Task: estimate the HISS result for C_Ga near the Al2O3/In0.5Ga0.5As(001) heterointerface on the cation-terminated face (distance into In0.5Ga0.5As from interface 1: 2.9 Å (upper cation-terminated (001) face of In0.5Ga0.5As, Al2O3 overlayer)) (remark: one site in one model; shallow levels aren't counted; includes a wider rearrangement of the stack).
Answer: stable charge across the gap of In0.5Ga0.5As 1 e